* SiGe:Zn (F-43m, N_Zn = 7.3×10²⁰ cm⁻³, 3.12% of Si sites), non-SOC calculation, ordered alloy host at its undoped r2SCAN lattice constants, periodic neutral impurity array: HSE06 on r²SCAN geometries (remark: not checked against measurements) hole–dopant scattering potential (rms matrix element × cell volume) for states 0.57 Å⁻¹ apart and 0.34 eV from the band edge 170 eV Å³